Calculated properties

- Cs₂PoBr₄Cl₂ (I4/mmm): r²SCAN+rVV10 absolute value of eQV_zz/h at the chlorine nucleus 28.1 MHz, highest zero-field quadrupole resonance frequency of the Cl nuclei 14.1 MHz
- C₁₆H₁₆BrNO₄ (Cc): r²SCAN+rVV10 absolute value of eQV_zz/h at the bromine nucleus 557 MHz, highest zero-field quadrupole resonance frequency of the Br nuclei 279 MHz
- CoMgSc (Cmcm): r²SCAN absolute value of eQV_zz/h at the magnesium nucleus 6.34 MHz, highest zero-field quadrupole resonance frequency of the Mg nuclei 1.89 MHz, zz component of the Co electric-field-gradient tensor in its principal axis system -4.02 ×10²¹ V/m², Co-site field-gradient asymmetry parameter 0.45, absolute value of eQV_zz/h at the cobalt nucleus 40.8 MHz, highest zero-field quadrupole resonance frequency of the Co nuclei 8.56 MHz
- InCa₂N (R-3m): r²SCAN absolute value of eQV_zz/h at the indium nucleus 185 MHz, highest zero-field quadrupole resonance frequency of the In nuclei 30.8 MHz, zz component of the N electric-field-gradient tensor in its principal axis system 1.32 ×10²¹ V/m², N-site field-gradient asymmetry parameter 0.00, absolute value of eQV_zz/h at the nitrogen nucleus 0.653 MHz, highest zero-field quadrupole resonance frequency of the N nuclei 0.490 MHz
- Co₂MoTa₃ (Fmm2): r²SCAN absolute value of eQV_zz/h at the cobalt nucleus 13.5 MHz, highest zero-field quadrupole resonance frequency of the Co nuclei 2.86 MHz
- InPd₆Sb (P4/mmm): r²SCAN absolute value of eQV_zz/h at the antimony nucleus 2.66 MHz, highest zero-field quadrupole resonance frequency of the Sb nuclei 0.799 MHz
- GaCuMn (P6₃/mmc): r²SCAN absolute value of eQV_zz/h at the copper nucleus 16.3 MHz, highest zero-field quadrupole resonance frequency of the Cu nuclei 8.34 MHz, zz component of the Ga electric-field-gradient tensor in its principal axis system 8.60 ×10²¹ V/m², Ga-site field-gradient asymmetry parameter 0.09, absolute value of eQV_zz/h at the gallium nucleus 35.6 MHz, highest zero-field quadrupole resonance frequency of the Ga nuclei 17.8 MHz
- CrBeKTe₃ (Cmcm): r²SCAN+rVV10 absolute value of eQV_zz/h at the beryllium nucleus 0.204 MHz, highest zero-field quadrupole resonance frequency of the Be nuclei 0.110 MHz, zz component of the Cr electric-field-gradient tensor in its principal axis system 2.22 ×10²¹ V/m², Cr-site field-gradient asymmetry parameter 0.57, absolute value of eQV_zz/h at the chromium nucleus 8.04 MHz, highest zero-field quadrupole resonance frequency of the Cr nuclei 4.23 MHz